Simulation summary

Crystal, System, Method, "Q_Bader(Ti), mean [e]", "Q_Bader(Hf), mean [e]", "Q_Bader(Zr), mean [e]", "Q_Bader(O), mean [e]"
polar orthorhombic (Pca21) Hf₀.₅Zr₀.₅O₂ with Ti on 6.25% of the cation sites, "(111) film, biaxial strain ε = +1%, one quasi-random cation arrangement in a Hf₁₅Zr₁₅Ti₂O₆₄ cell", r²SCAN+rVV10, 2.36, 2.73, 2.69, -1.34